Calculated properties

At the HSE06 hybrid DFT level, a pair made of a substitutional Hf impurity at the Zr site and an O self-interstitial in monoclinic ZrO2 (charge -1, spin 1/2, about C1 symmetry, nucleus: O with 3 Zr at 2.05 to 2.16 Å, 2.51 Å from the atom with the most spin) (remark: this charge is never the stable one) shows an oxygen-17 hyperfine interaction tensor eigenvalue closest to zero of -2.53 MHz, a ¹⁷O principal hyperfine coupling constant (middle by magnitude) of -2.62 MHz, a ¹⁷O HFC principal value Aii (greatest in magnitude) of -20.4 MHz and a core correction A1c to the ¹⁷O Fermi-contact hyperfine coupling of 4.75 MHz.

At the transition-state theory on RPBE with r²SCAN+rVV10's prefactor level, a single W adatom on Mo(110) with Pd in a quarter of its top layer (remark: not checked against measurements; the added element's arrangement is assumed) shows a k_hop per path along the easiest direction (T = 25 °C) of 3.1e-11 s⁻¹, a k_hop per path along the easiest direction (T = 100 °C) of 1.2e-06 s⁻¹, a k_hop per path along the easiest direction (T = 250 °C) of 0.19 s⁻¹ and a k_hop per path along the easiest direction (T = 400 °C) of 150 s⁻¹.

According to LAK on r²SCAN geometries, a Ga atom (bonded to 4 O; 3.22 Å from the defect) at an O vacancy holding one H (charge +1; as H on metal; the missing O was bonded to 2 Ga and 1 Zn; nearest metals Ga at 1.7 Å, Zn at 2.2 Å, Ga at 2.2 Å, Zn at 2.8 Å and Ga at 3.2 Å) in amorphous In-Ga-Zn-O (In:Ga:Zn = 2:3:1) (remark: such values missed their lab check; a learned potential made the glass; includes a lasting rearrangement of the glass) has a C_Q(⁷¹Ga) of 14.8 MHz.

At the HSE06-D3(BJ)//r²SCAN+rVV10 level, the reaction Ga* + 3 F* + 3 iPrOH(g) → Ga vacancy + Ga(OiPr)3(g) + 3 HF(g) at a top Ga atom (originally bonded to 5 F) on five-coordinate site of GaF3(01-12) (lateral cell area of 2.01 nm²) (remark: r2SCAN+rVV10 missed its lab check on which materials etch) shows an overall reaction energy, normalised to the number of atoms removed of 4.87 eV.

At the r²SCAN+rVV10 level, the reaction N-Ti(NMe2)3* + N2H4 → N-Ti(NMe2)2(NHNH2)* + HNMe2 (co-reactant's ligand exchange; following N-H* + Ti(NMe2)4 → N-Ti(NMe2)3* + HNMe2; the grafted Ti is bonded to one NH of the surface) on NH2/NH-terminated β-Si3N4(0001) (6.0 and 6.0 nm⁻², respectively) (periodic cell with a 1.50 nm² cross section) (remark: charges from the smooth valence density) shows a net Bader charge of the reacting Ti at the TS of 2.10 e and a net Bader charge of the reacting H at the TS of 0.49 e.

According to PBEsol on HSE06 geometries, a pair made of a substitutional C impurity at the O site and a substitutional Ga impurity at the Hf site in HfZrO4 in Pc (polar orthorhombic phase, Hf and Zr in alternate (001) planes, charge 0, spin 1/2, on the O site with 2 Hf and 1 Zr at a mean 2.11 Å, about C1 symmetry, nucleus: Zr with 7 O at 2.03 to 2.83 Å and 1 C at 2.31 Å, 2.31 Å from the atom with the most spin) (remark: this charge is never the stable one; the isotropic part lacks core polarization) has a ⁹¹Zr anisotropic hyperfine coupling constant b (A∥ = a + 2b) of -0.75 MHz.

According to TASK on r²SCAN geometries, hexagonal InN (P63mc) in which Ge substitutes for 2.78% of the In (dopant concentration 8.9×10²⁰ cm⁻³) (neutral dopants on a regular lattice, r2SCAN cell of the dopant-free crystal, SOC off) (remark: not checked against measurements) has a band velocity at the Fermi surface normalized to the undoped band's (corrected for the dopant array's band folding) of 1, a Fermi-surface spectral weight of the unfolded band of 97 %, a Ge character of the band at the Fermi surface of 1.2 % and a replaced-atom character of the undoped band at the Fermi surface of 1.1 %.

At the r²SCAN+rVV10 level, a C atom (in C8H24N4Ta; bonded to 3 H and N; one of 8 alike) of the adsorbed product of the step O-H* + Ta(NMe2)5 → O-Ta(NMe2)4* + HNMe2 on Ge(100)-(2×1) slab with one OH at the same end of every dimer in a row and one H at the opposite end (θ = 0.78 nm⁻²) (remark: the product may have lower forms) shows a minimum C–H bond length of 1.09 angstrom, a maximum C–H bond length of 1.10 angstrom, a C-N bond distance of 1.45 angstrom and a Δz above the uppermost heavy atom of the adsorbate-free surface of 3.1 angstrom.

At the HSE06 on r²SCAN geometries level, an O atom (bonded to 2 Ga and 1 Zn; 2.98 Å from the defect) at an O vacancy holding one H (charge +1; as H on metal; the missing O was bonded to 1 Ga and 3 Zn; nearest metals Ga at 1.8 Å, Zn at 2.0 Å, Zn at 2.5 Å, Zn at 2.7 Å and Ga at 3.2 Å) in amorphous Ga-Zn oxide (Ga:Zn = 1:5) (remark: such values missed their lab check; a learned potential made the glass) shows a ¹⁷O QCC (C_Q) of 5.19 MHz.

At the r2SCAN meta-GGA level, As on N's site next to Mn on Ga's site in wurtzite GaN in P63mc (in its lowest form at each charge) (remark: not checked against measurements) shows an algebraically smallest eigenvalue of Pij, the elastic dipole tensor, in the -1 charge state with EF at the valence-band edge (positive if the crystal expands) of 24.2 eV, an elastic dipole P_mid (intermediate eigenvalue, positive for outward expansion of the crystal), charge -1, EF = VBM of 24.5 eV and a maximum eigenvalue of the elastic dipole tensor Pij for q = -1 and EF = E_VBM (positive = expansive) of 24.5 eV.

According to r2SCAN meta-GGA, a pair made of a substitutional Mo impurity at the In site and a substitutional N impurity at the O site in bixbyite In2O3 (defect charge +2, In site with CN = 6, host d(In–O) = 2.13–2.23 Å) (remark: such values missed their lab check) has an average initial-state O 1s core-level shift (CLS, binding-energy scale) from pristine bulk for 2 atoms in the shell 3.6 Å from the defect center, lower in value of the shell's 2 environments of 0.62 eV, an initial-state O 1s core-level shift (CLS, binding-energy scale) from pristine bulk for one atom in the shell 3.6 Å from the defect center, higher in value of the shell's 2 site classes of 0.68 eV, an initial-state O 1s ΔBE referenced to the defect-free host (1 atom, distance to defect center 3.7 Å, algebraic minimum over 2 nonequivalent sites at that distance) of 0.66 eV and an initial-state O 1s core-level shift (CLS, binding-energy scale) from pristine bulk for one atom in the shell 3.7 Å from the defect center, higher in value of the shell's 2 site classes of 0.73 eV.

At the r²SCAN on HSE06 geometries level, a pair made of a substitutional La impurity at the Hf site and a substitutional Y impurity at the Hf site in monoclinic HfO2 in P2_1/c (charge -1, spin 1/2, about C1 symmetry, nucleus: Y with 7 O at 2.15 to 2.46 Å, part of the defect, 2.17 Å from the atom with the most spin) (remark: this charge is never the stable one; the isotropic part lacks core polarization) shows a ⁸⁹Y isotropic hyperfine coupling constant of 6.45 MHz and an anisotropic ⁸⁹Y hyperfine parameter b (A∥ = a + 2b) of -0.57 MHz.

According to DFT-LDA, perovskite BaZrO3 with 1 La for Ba and 1 N for O in 8 formula units (lowest arrangement found, stress-free, space group P1, pseudocubic axes a ≤ b ≤ c) (remark: not checked against measurements) has a lattice parameter a of 4.116 angstrom, a cell length b of 4.119 angstrom, a lattice constant c of 4.172 angstrom, a cell volume per formula unit of 70.74 Å^3, a ⟨B–X–B⟩ angle (B = octahedral cation, X = bridging anion) of 165.4 ° and a greatest deviation of any interaxial angle from 90° of 0.2 °.

According to DD-PBE0 on HSE06 geometries, Ti on Ga's site in beta-Ga2O3 in C2/m (charge 0, spin 1/2, on the Ga site with 6 O at a mean 2.00 Å, about Cs symmetry, nucleus: O with 2 Ga at 1.82 to 1.93 Å and 1 Ti at 2.01 Å, 2.01 Å from the atom with the most spin, mean of 2 alike) has a ¹⁷O hyperfine coupling (Axx + Ayy + Azz)/3 of 5.07 MHz, an axial component of the ¹⁷O hyperfine tensor, (A∥ − A_iso)/2 of -2.22 MHz, an e²qQ/h for ¹⁷O of -3.92 MHz and a Voronoi spin population of the atom of 0.019 electrons.

At the r2SCAN meta-GGA level, a pair made of an Au substitutional and a Te substitutional in Si (net charge -1 e) (remark: such values missed their lab check; one k-point can split like atoms by about 0.3 eV; the frozen core may make Si's shifts 10 to 20% too large) shows an average initial-state Si 2p core-level shift (CLS, binding-energy scale) from pristine bulk for 2 atoms in the shell 2.9 Å from the defect center, lower in value of the shell's 2 environments of -1.00 eV, an initial-state Si 2p core-level shift (CLS, binding-energy scale) from pristine bulk for one atom in the shell 2.9 Å from the defect center, higher in value of the shell's 2 site classes of -0.95 eV, an initial-state Si 2p core-level binding-energy shift relative to the perfect crystal, averaged over 3 atoms 3.3 Å from the defect center of 0.39 eV, an initial-state Si 2p core-level binding-energy shift relative to the perfect crystal, averaged over 2 atoms 4.0 Å from the defect center of -0.44 eV, an initial-state Si 2p core-level binding-energy shift relative to the perfect crystal, averaged over 3 atoms 4.1 Å from the defect center of -0.10 eV and an initial-state Si 2p core-level binding-energy shift relative to the perfect crystal, averaged over 3 atoms 4.7 Å from the defect center of -0.50 eV.

At the r²SCAN+rVV10 level, the reaction O-Pd(acac)* + H2 → O-PdH* + Hacac (co-reactant's ligand exchange; following O-H* + Pd(acac)2 → O-Pd(acac)* + Hacac; the grafted Pd is bonded to one O and one OH of the surface) on α-cristobalite SiO2(101) with a single-silanol surface concentration of 4.9 × 10¹⁴ cm⁻² (periodic cell with a 1.63 nm² cross section) (remark: this method missed its lab check on barriers) shows an E_act (adsorbed reactants → TS) of 1.11 eV, a TS energy relative to isolated reactants of 1.02 eV, a reverse activation barrier Ea,r with respect to the adsorbed products of 0.85 eV and an overall ΔE‡ including the desorption step (greatest rise from any state to any that follows it) of 1.30 eV.

At the ωB97M-V with measured sublimation enthalpies level, the reaction Ru(Me-amd)2(CO)2(g) → Ru(s) + 2 CH3CHNCH3(g) + CH2NH(g) + HCN(g) + 2 CO(g) (Me-amd: N,N'-dimethylacetamidinate) (remark: this method missed its lab check) shows a change in enthalpy on reaction, ΔH, at 298 K of 3.08 eV.

According to HISS, an O vacancy in the near-interface region of amorphous Al2O3 on a single WSe2 layer (in a-Al2O3, 2.1 Å from interface 2, site bonded to 3 Al, EF at the monolayer WSe2 VBM, referenced to molecular O2) (remark: one site in one model; not checked against measurements) has an E^f (q = +1) of 7.54 eV and an E^f (q = 0) of 7.32 eV.

At the PBEsol ΔSCF on r²SCAN+rVV10 geometries level, an N atom (in C6H18N3Ti; bonded to 2 H and Ti) of the adsorbed product of the step N-Ti(NEtMe)3* + NH3 → N-Ti(NH2)(NEtMe)2* + HNEtMe (earlier: Ti(NEtMe)4 binds at N-H and loses NEtMe as HNEtMe) on TiN(111) slab capped by a complete layer of NH in place of the next N plane (θ = 1.08 nm⁻²) (remark: not checked against measurements; an idealized termination; the product may have lower forms; the hole is probably overscreened in this small cell) shows a work-function-corrected N 1s binding energy shift vs. N with 3 bonded H neighbours in NH3 vapour (Φ of the adsorbate-free surface added) of -5.30 eV.

According to DFT (PBEsol), Ge migration by the interstitial mechanism in BN in F-43m (path: the lowest for long-range travel, charge 0) (remark: not checked against measurements) has a migration energy of 5.36 eV, a ΔVm (> 0 if the migration barrier rises under compression) of -0.5 Å^3, a rate of change of the diffusion barrier with equibiaxial tensile strain in the (001) plane, lowest value over orientations of -72 meV/%, a rate of change of the diffusion barrier with equibiaxial tensile strain in the (001) plane, highest value over orientations of 73 meV/%, a minimum strain derivative of the migration barrier over orientations, uniaxial stress along [110] (tensile strain positive) of -125 meV/% and a maximum strain derivative of the migration barrier over orientations, uniaxial stress along [110] (tensile strain positive) of 115 meV/%.

According to ωB97M-V/SMD//B3LYP-D4, the aqueous-phase reaction between HF and SiF3(CH2Cl) forming CH3Cl and SiF4 (in pure water, 1 M undissociated molecules, continuum solvation only) (remark: checked against only a few measurements; the continuum hydrates HF too weakly) has a Gibbs free energy change for the reaction at 25 °C of -122.6 kJ mol⁻¹ and a change in electronic energy on reaction of -120.0 kJ mol⁻¹.

At the DFT (PBEsol) level, randomly placed Ni atoms on Ru sites in RuAl in Pm-3m (2.8 per 100 lattice sites, or 6% of the Ru sites) shows a typical spacing from one nickel atom to the closest other nickel atom of 4.64 angstrom, a typical distance d(Ni–Ru) to the closest Ru atom of 2.93 angstrom, a typical distance d(Ni–Al) to the closest Al atom of 2.57 angstrom, a typical spacing from one ruthenium atom to the closest other ruthenium atom of 2.97 angstrom, a typical distance d(Ru–Al) to the closest Al atom of 2.57 angstrom and a typical spacing from one aluminum atom to the closest other aluminum atom of 2.96 angstrom.

According to HSE06 on r²SCAN geometries, an O atom (bonded to 2 Ga; 2.83 Å from the defect) at an O vacancy holding one H (charge -1; as H on metal; the missing O was bonded to 1 In and 2 Ga; nearest metals Ga at 1.8 Å, In at 2.1 Å, Ga at 2.1 Å, Ga at 3.4 Å and Ga at 3.6 Å) in amorphous oxide of In and Ga in the atomic ratio 1:5 (remark: such values missed their lab check; a learned potential made the glass; metals trap two of the electrons, and in HSE06 such forms are almost never as stable as charge +1) has a ¹⁷O QCC (C_Q) of -5.22 MHz.

At the DFT (PBEsol) level, interstitial F at the 1/2⟨111⟩ 71° mixed dislocation in Nb in Im-3m (Burgers vector 1/2⟨111⟩, line along ⟨111⟩, glide plane (110), one defect per 8.5 Å of line) shows a nearest-neighbor distance of F in the bulk of 2.08 angstrom and a Löwdin charge of F in the bulk of -0.33 e.

At the rev-vdW-DF2 level, the reaction Rh(EtCp)(chd)(g) + 13/2 O3(g) → Rh(s) + C6H6(g) + 7 CO2(g) + 11/2 H2O(g) (chd: 1,3-cyclohexadiene) (remark: this method missed its lab check, putting depositions too far uphill) shows a ΔEel for the reaction of -49.29 eV, a Gibbs free energy change at 200 °C for gaseous reactants and products each at 1 bar of -53.13 eV, a Gibbs free energy change at 300 °C for gaseous reactants and products each at 1 bar of -53.98 eV and a Gibbs free energy change at 400 °C for gaseous reactants and products each at 1 bar of -54.81 eV.

At the r²SCAN+rVV10 level, (allyl)(cyclopentadienyl)palladium adsorbed on bare Cu(111) (undissociated, 1.14 molecules/nm²) (remark: this method missed its lab check; partly dissociated, with a bond stretched by over 18%) shows an adsorption energy E_ads (negative = exothermic) of -1.96 eV.

According to HSE06 hybrid DFT, oxygen-vacancy–chlorine complex near the interface of an amorphous HfO2 film on amorphous SiO2 (5.5 Å from interface 1 on the amorphous HfO2 side) (remark: one site in one model) has a spin-only total magnetic moment of the supercell, charge state 0 of 1 Bohr magnetons, a distance from the Cl atom to its nearest bonded neighbor, Hf, in the 0 charge state of 2.506 angstrom, an IAO partial charge on Cl (charge state 0) of -0.17 e and a maximum Hirshfeld spin moment on a single atom (Hf), charge state 0 of 0.35 Bohr magnetons.

According to G0W0@ωB97X-D3(BJ)//ωB97X-D3(BJ), gaseous AsCl2(SMe) (name: dichloro(methanethiolato)arsine) (remark: not checked against measurements) has a binding energy of occupied level 9, counted from the highest, with levels of like energy grouped of 21.5 eV, a binding energy of occupied level 10, counted from the highest, with levels of like energy grouped of 24.7 eV, a binding energy of occupied level 11, counted from the highest, with levels of like energy grouped of 25.0 eV and a binding energy of occupied level 12, counted from the highest, with levels of like energy grouped of 26.2 eV.

At the DFT-LDA level, the P21/c monoclinic phase of Hf0.5Zr0.5O2 with Mg dopants on 3.12% of cation sites and Ta co-dopants on 6.25% (zero external stress, random alloy modelled by one Zr15Hf14Ta2MgO64 SQS) (remark: not checked against measurements) shows a total energy relative to the ferroelectric orthorhombic phase (Pca21) of -43.1 meV per formula unit.

At the HSE06 hybrid DFT level, an interstitial N2 molecule in amorphous InGaZnO4 (cooled at 270 K/ps) (at a site beside a void where it rests at charge 0 as an N2 molecule, with N bonded to no metal, and N bonded to In at 2.52 Å, Fermi level at the conduction band minimum, against N2 gas) (remark: a learned potential made the glass; not checked against measurements; without dispersion; one site in one model) shows a defect formation energy E^f[X^q] for q = 0 of 1.11 eV.

According to rev-vdW-DF2, Ni(dmap)2 adsorbed on Ni/Si-terminated NiSi(010) (axes b < a < c) (dmap: 1-dimethylamino-2-propoxide) (remark: this method missed its lab check on binding energies; some starts fell apart, so it may be short-lived) has a harmonic Gibbs free energy of adsorption at 10 Pa and 200 °C of -2.31 eV, a harmonic Gibbs free energy of adsorption at 10 Pa and 300 °C of -2.03 eV and a harmonic Gibbs free energy of adsorption at 10 Pa and 400 °C of -1.76 eV.

At the r2SCAN meta-GGA level, an O atom (bonded to 2 In and 1 Ga; 2.54 Å from the defect) at an O vacancy holding two H (charge 0; as two H on metals; the missing O was bonded to 2 In and 2 Ga; nearest metals Ga at 2.0 Å, Ga at 2.0 Å, In at 2.6 Å, In at 2.6 Å and Ga at 3.5 Å) in amorphous In-Ga oxide (In:Ga = 2:1) (remark: not checked against measurements; a learned potential made the glass; with the core hole its sign may differ) shows an O 1s binding energy shift in the initial-state approximation, relative to the O mean in the pristine film of 0.10 eV and an initial-state O 1s core-level binding energy shift relative to the same atom in the defect-free structure of 0.09 eV.